At the DFT-LDA level, B11 AgZr shows a DOS within ~0.2 eV of E_F of 0.540 states/eV per atom and a mean Fermi velocity ⟨v_F⟩ of 5.173 10⁵ m/s.

According to AM05, rocksalt AsSn has a DOS within ~0.2 eV of E_F of 0.310 states/eV per atom, a mean Fermi velocity ⟨v_F⟩ of 15.12 10⁵ m/s, a direction-averaged Drude plasma frequency of 8.917 eV and a directionally averaged resistivity–mean free path product of 9.251 10⁻¹⁶ Ω m².

According to DFT-LDA, Cu2LiSi (space group Fm-3m, #225) has a DOS within ~0.2 eV of E_F of 0.214 states/eV per atom and a mean Fermi velocity ⟨v_F⟩ of 10.86 10⁵ m/s.

At the DFT-LDA level, tetragonal BCr2 shows a DOS within ~0.2 eV of E_F of 0.848 states/eV per atom.

At the GGA-PBE level, AlB2-type B2Ti (space group P6/mmm, #191) shows a DOS within ~0.2 eV of E_F of 0.126 states/eV per atom.

According to GGA-PBEsol, CNNb4Si2 (space group P-3m1, #164) (in the Nb4Al2CN lattice) has a DOS within ~0.2 eV of E_F of 0.543 states/eV per atom.

At the r²SCAN level, bcc Rb shows a DOS within ~0.2 eV of E_F of 0.820 states/eV per atom and a mean Fermi velocity ⟨v_F⟩ of 8.245 10⁵ m/s.

At the GGA-PBEsol level, nickeline (AsNi) (space group P63/mmc, #194) ([0001] axis strained by +1.5%, remaining dimensions unchanged) shows a DOS within ~0.2 eV of E_F of 0.547 states/eV per atom, a mean Fermi velocity ⟨v_F⟩ of 5.845 10⁵ m/s, a direction-averaged Drude plasma frequency of 6.527 eV, a ħω_p,ab of 6.487 eV, a Drude plasma energy ħω_p along the c axis of 6.604 eV and a directionally averaged resistivity–mean free path product of 8.235 10⁻¹⁶ Ω m².

According to LAK, Au2SnY (space group Fm-3m, #225) has a DOS within ~0.2 eV of E_F of 0.352 states/eV per atom and a mean Fermi velocity ⟨v_F⟩ of 10.08 10⁵ m/s.

At the r²SCAN level, Be (space group P63/mmc, #194) (biaxially strained by +1.5% in the (10-10) plane) shows a DOS within ~0.2 eV of E_F of 0.058 states/eV per atom, a direction-averaged Drude plasma frequency of 5.685 eV, a directionally averaged resistivity–mean free path product of 20.43 10⁻¹⁶ Ω m², an elastic strain energy of 3.647 meV per atom and a mean biaxial stress (tension positive) of 4.854 GPa.

At the r²SCAN level, epsilon-H2Zr (space group I4/mmm, #139) (external pressure of 16 GPa) shows a DOS within ~0.2 eV of E_F of 0.156 states/eV per atom, a mean Fermi velocity ⟨v_F⟩ of 5.333 10⁵ m/s, a direction-averaged Drude plasma frequency of 4.096 eV, a ħω_p,ab of 4.072 eV, a Drude plasma energy ħω_p along the c axis of 4.145 eV and a directionally averaged resistivity–mean free path product of 18.88 10⁻¹⁶ Ω m².

At the GGA-PBEsol level, CuMo2Ru (space group P4mm, #99) shows a DOS within ~0.2 eV of E_F of 1.012 states/eV per atom, a mean Fermi velocity ⟨v_F⟩ of 2.589 10⁵ m/s, an isotropic shear modulus μ (Hill approximation) of 63.06 GPa, a Young's modulus E in the Hill approximation of 175.2 GPa, a single-crystal elastic constant C11 of 316.6 GPa and a single-crystal elastic constant C12 of 262.7 GPa.

At the GGA-PBEsol level, NW (space group P63/mmc, #194) (in the NbN lattice) shows a DOS within ~0.2 eV of E_F of 0.684 states/eV per atom and a mean Fermi velocity ⟨v_F⟩ of 4.486 10⁵ m/s.

According to GGA-PBEsol, Ge2TaTi (space group P4/mmm, #123) has a DOS within ~0.2 eV of E_F of 0.586 states/eV per atom, a mean Fermi velocity ⟨v_F⟩ of 4.131 10⁵ m/s, an isotropic shear modulus μ (Hill approximation) of 54.58 GPa, a Young's modulus E in the Hill approximation of 145.3 GPa, a single-crystal elastic constant C11 of 215.8 GPa and a single-crystal elastic constant C12 of 168.9 GPa.

At the r²SCAN level, rocksalt PSc (space group Fm-3m, #225) shows a DOS within ~0.2 eV of E_F of 0.105 states/eV per atom.

According to GGA-PBEsol, CN2VZr2 (space group I4mm, #107) (in the Ti2VCN2 lattice) has a DOS within ~0.2 eV of E_F of 0.392 states/eV per atom, a direction-averaged Drude plasma frequency of 5.800 eV, a ħω_p,ab of 6.599 eV, a Drude plasma energy ħω_p along the c axis of 3.719 eV, a directionally averaged resistivity–mean free path product of 8.083 10⁻¹⁶ Ω m² and a ρ_0λ within the basal plane of 6.399 10⁻¹⁶ Ω m².

According to DFT-LDA, antiperovskite Sc3AlC (space group Pm-3m) has a DOS within ~0.2 eV of E_F of 0.263 states/eV per atom.

According to r²SCAN, Ni3O2Sn2 (space group R-3m, #166) has a DOS within ~0.2 eV of E_F of 0.370 states/eV per atom.

At the r²SCAN level, Ag2CuSn (space group I-4m2, #119) shows a DOS within ~0.2 eV of E_F of 0.243 states/eV per atom, an isotropic shear modulus μ (Hill approximation) of 19.58 GPa, a Young's modulus E in the Hill approximation of 55.02 GPa, a single-crystal elastic constant C11 of 113.1 GPa, a single-crystal elastic constant C12 of 79.33 GPa and a single-crystal elastic constant C13 of 92.90 GPa.

According to GGA-PBEsol, MgPt (space group P-6m2) (on the lattice of LiPt) has a DOS within ~0.2 eV of E_F of 0.449 states/eV per atom and a mean Fermi velocity ⟨v_F⟩ of 8.186 10⁵ m/s.

According to r²SCAN, B1 SSc has a DOS within ~0.2 eV of E_F of 0.515 states/eV per atom and a mean Fermi velocity ⟨v_F⟩ of 7.507 10⁵ m/s.

According to DFT-LDA, B2 AlNi (space group Pm-3m, #221) has a DOS within ~0.2 eV of E_F of 0.412 states/eV per atom and a mean Fermi velocity ⟨v_F⟩ of 7.046 10⁵ m/s.

According to r²SCAN, Mo3Nb (space group Cmmm, #65) has a DOS within ~0.2 eV of E_F of 0.459 states/eV per atom and a mean Fermi velocity ⟨v_F⟩ of 7.295 10⁵ m/s.

At the r²SCAN level, AlB2-type B2Hf shows a DOS within ~0.2 eV of E_F of 0.096 states/eV per atom, a direction-averaged Drude plasma frequency of 4.824 eV, a ħω_p,ab of 4.886 eV, a Drude plasma energy ħω_p along the c axis of 4.697 eV, a directionally averaged resistivity–mean free path product of 21.77 10⁻¹⁶ Ω m² and a ρ_0λ within the basal plane of 21.13 10⁻¹⁶ Ω m².

According to r²SCAN, RuTi2C2N (space group P-3m1) has a DOS within ~0.2 eV of E_F of 0.661 states/eV per atom.

At the r²SCAN level, AuMgSn (space group P63mc, #186) shows a DOS within ~0.2 eV of E_F of 0.326 states/eV per atom, a direction-averaged Drude plasma frequency of 6.094 eV, a ħω_p,ab of 6.317 eV, a Drude plasma energy ħω_p along the c axis of 5.621 eV, a directionally averaged resistivity–mean free path product of 13.56 10⁻¹⁶ Ω m² and a ρ_0λ within the basal plane of 12.75 10⁻¹⁶ Ω m².

At the rev-vdW-DF2 level, AlB2-type B2Nb (uniaxially strained by -1% along [0001]) shows a DOS within ~0.2 eV of E_F of 0.340 states/eV per atom, a mean Fermi velocity ⟨v_F⟩ of 8.204 10⁵ m/s, an elastic strain energy of 1.030 meV per atom and an axial stress under uniaxial loading (tensile positive) of -3.513 GPa.

At the r²SCAN level, Ti2CS (space group P63/mmc) (at 2.5 GPa) shows a DOS within ~0.2 eV of E_F of 0.252 states/eV per atom.

According to DFT-LDA, Nb (uniaxially strained by -3% along [110]) has a DOS within ~0.2 eV of E_F of 1.499 states/eV per atom and a mean Fermi velocity ⟨v_F⟩ of 5.601 10⁵ m/s.

According to r²SCAN+D3(BJ)-ATM, Ag2Sn (space group Fm-3m) has a DOS within ~0.2 eV of E_F of 0.375 states/eV per atom and a mean Fermi velocity ⟨v_F⟩ of 11.71 10⁵ m/s.

According to r²SCAN, NiRhAl2 (space group P4/mmm) has a DOS within ~0.2 eV of E_F of 0.492 states/eV per atom and a mean Fermi velocity ⟨v_F⟩ of 5.383 10⁵ m/s.

According to rVV10, Al3Cu2 (space group P-3m1, #164) (biaxially strained by +2% in the (0001) plane) has a DOS within ~0.2 eV of E_F of 0.311 states/eV per atom, an elastic strain energy of 8.376 meV per atom and a mean biaxial stress (tension positive) of 4.053 GPa.